## B5P2As2Sb [No. 44]
r²SCAN results
unit cell dimension a: 3.373 Å
b: 3.375 Å
lattice parameter c: 23.99 Å